First-principles data

formula & space group & method & result \\
\hline
YFeSn$_{2}$ & P-1, No. 2 & r2SCAN meta-GGA & DOS(E$_{F}$) (with SOC) 0.28 per eV per atom \\
YIn2SnSe4 & P2/m & r2SCAN+rVV10 & DOS(E$_{F}$) (with SOC) 0.30 per eV per atom \\
Ta$_{4}$CrSi$_{3}$ & I4/mcm, No. 140 & r2SCAN meta-GGA & DOS(E$_{F}$) (with SOC) 0.41 per eV per atom; E$_{coh}$ with spin-orbit coupling 6.50 eV per atom \\
Hf$_{5}$Co$_{4}$In & P4/mmm, No. 123 & r2SCAN meta-GGA & DOS(E$_{F}$) (with SOC) 0.49 per eV per atom \\
La$_{8}$NiIr$_{5}$ & I-4, No. 82 & r2SCAN meta-GGA & DOS(E$_{F}$) (with SOC) 0.50 per eV per atom; E$_{coh}$ with spin-orbit coupling 5.46 eV per atom \\
NiPt$_{5}$Zn$_{2}$ & Pbam, No. 55 & r2SCAN meta-GGA & DOS(E$_{F}$) (with SOC) 0.73 per eV per atom; E$_{coh}$ with spin-orbit coupling 4.49 eV per atom \\
ordered Ta$_{1.5}$Nb$_{0.5}$W & P4/mmm, No. 123 & r2SCAN meta-GGA & DOS(E$_{F}$) (with SOC) 0.94 per eV per atom; E$_{coh}$ with spin-orbit coupling 7.41 eV per atom \\
AuSnBi$_{2}$ & P4/nmm, No. 129 & r2SCAN+rVV10 & DOS(E$_{F}$) (with SOC) 0.50 per eV per atom \\
MgAu$_{3}$Al & Pmmm, No. 47 & r2SCAN meta-GGA & DOS(E$_{F}$) (with SOC) 0.27 per eV per atom \\
Ba2CaMg3Sn4 & P-4m2 & r2SCAN meta-GGA & DOS(E$_{F}$) (with SOC) 0.32 per eV per atom \\
Tl$_{3}$Cu$_{2}$NiBr$_{9}$ & P-3m1, No. 164 & r2SCAN+U+rVV10 & DOS(E$_{F}$) (with SOC) 0.27 per eV per atom \\
Ba3Au3As2 & Cmcm & r2SCAN+rVV10 & DOS(E$_{F}$) (with SOC) 0.26 per eV per atom \\